Simulation summary

1. orthorhombic S2Sc3Se (Immm), (001) slab, 16.7 Å thin film: MS-B86bl work function 2.71 eV